Compound; Theory; Result
ZnS/AlP on ZnS(110); HSE06+SOC; "valence band lineup (first layer measured from the second layer) -0.792 eV; computed Eg(first layer) 3.39 eV; computed Eg(second layer) 2.02 eV"
orthorhombic SrZrO3(001)/tetragonal SnO2(100) junction; r2SCAN+rVV10; "minimum interfacial distance 2.00 angstrom; interfacial dipole -1.53 eV"